Sc$_3$ZrO$_6$ (P2$_1$/m, monoclinic), substitutional N on the O site (site 2 of 6), 1 in 24 by r2SCAN+D3(BJ) => density of states within about 0.4 eV of the Fermi energy 0.070 states/eV per atom
4Hc-tantalum diselenide (P6$_3$mc, hexagonal), substitutional Si on the Se site (site 2 of 4), 12.5% Si by rVV10 => density of states within about 0.4 eV of the Fermi energy 0.640 states/eV per atom
TaIr (Pmma, orthorhombic) by DFT (PBEsol) => density of states within about 0.4 eV of the Fermi energy 0.760 states/eV per atom
Ti$_2$Mo$_3$Si$_4$ (P2$_1$/c, monoclinic), substitutional Ge on the Si site (next to 4 Mo, 1 Si and 4 Ti), 1 in 16 by DFT-LDA => density of states within about 0.4 eV of the Fermi energy 0.724 states/eV per atom
Ti$_9$NbZn$_2$ (P4/mmm, tetragonal), neutral vacancy on the Ti sublattice (site 2 of 4), 24-atom cell by MVS (remark: doubtful: the average over energy may be far from the value at the Fermi level itself, and can even change the other way) => density of states within about 0.4 eV of the Fermi energy 1.250 states/eV per atom
Ge$_6$Si$_3$C (I$\bar{4}$m2, tetragonal), substitutional Sn on the C site, 1 in 5 by GFN1-xTB (tight binding) => density of states within about 0.4 eV of the Fermi energy 0.096 states/eV per atom
TaRhCu$_4$ (F$\bar{4}$3m, cubic), substitutional Ir on the Rh site, 1 in 4 by DFT (PBEsol) => density of states within about 0.4 eV of the Fermi energy 0.407 states/eV per atom
Mo2Ir3Co3 (P-6m2), Re substituting for Mo (site 1 of 2), 1 in 6 by DFT (PBEsol) => density of states within about 0.4 eV of the Fermi energy 0.830 states/eV per atom, spin polarisation in the vicinity of the Fermi level 3.86 %, total magnetic moment per cell 4.556 μ_B, highest spin moment of any atom 0.597 μ_B
Hf2TiCN2 (P-3m1), neutral N-on-C antisite, 24-atom cell by DFT (PBEsol) => density of states within about 0.4 eV of the Fermi energy 0.326 states/eV per atom
TiSnPt$_2$Se$_8$ (P3m1, trigonal) by BEEF-vdW => density of states within about 0.4 eV of the Fermi energy 0.239 states/eV per atom
Sr2Au4Ga3Al (P-4m2), neutral Ga-on-Au antisite (site 1 of 3), 30-atom cell by rev-vdW-DF2 => density of states within about 0.4 eV of the Fermi energy 0.429 states/eV per atom
SrZn$_4$Si$_3$ (P4/mmm, tetragonal), substitutional Ba on the Sr site, 1 in 4 by DFT (PBEsol) => density of states within about 0.4 eV of the Fermi energy 0.224 states/eV per atom
SrCa$_2$YSe$_4$ (P2/m, monoclinic), neutral Sr interstitial, 32-atom cell by rev-vdW-DF2 => density of states within about 0.4 eV of the Fermi energy 0.342 states/eV per atom
MoAl4 (P1) by optB88-vdW => density of states within about 0.4 eV of the Fermi energy 0.363 states/eV per atom
Ti$_4$GeC$_2$P (P$\bar{6}$m2, hexagonal), neutral vacancy on the C sublattice, 32-atom cell by HSE06 hybrid DFT => density of states within about 0.4 eV of the Fermi energy 0.330 states/eV per atom
La$_2$Pd$_3$IrSn$_4$ (C222, orthorhombic), substitutional Ni on the Pd site (4-fold site), 1 in 9 by HSE06 hybrid DFT => density of states within about 0.4 eV of the Fermi energy 0.436 states/eV per atom
Ni5Si2 (P2/m), Au substituting for Ni (11-fold site), 1 in 20 by DFT (PBEsol) => density of states within about 0.4 eV of the Fermi energy 0.567 states/eV per atom
Ta$_2$Ru$_3$Co$_3$ (Pmm2, orthorhombic), substitutional Ni on the Co site (site 1 of 2), 1 in 12 by r2SCAN meta-GGA => density of states within about 0.4 eV of the Fermi energy 1.017 states/eV per atom
Hf$_4$FeGa (P4/mcc, tetragonal), substitutional Sn on the Ga site, 1 in 4 by DFT-LDA => density of states within about 0.4 eV of the Fermi energy 1.079 states/eV per atom
Sr8Sb5S (I-4) by r2SCAN meta-GGA => density of states within about 0.4 eV of the Fermi energy 0.529 states/eV per atom
Zr$_5$In (P$\bar{6}$2m, hexagonal), substitutional Pb on the In site, 1 in 6 by HSEsol => density of states within about 0.4 eV of the Fermi energy 0.656 states/eV per atom
Zr$_4$Sn$_2$CN (P$\bar{3}$m1, trigonal) by r2SCAN+SOC => density of states within about 0.4 eV of the Fermi energy 0.392 states/eV per atom
BaIrGe3 (I4mm) by optB88-vdW => density of states within about 0.4 eV of the Fermi energy 0.387 states/eV per atom
MgInAl (P4/nmm, tetragonal) by r2SCAN meta-GGA (remark: doubtful) => density of states within about 0.4 eV of the Fermi energy 0.440 states/eV per atom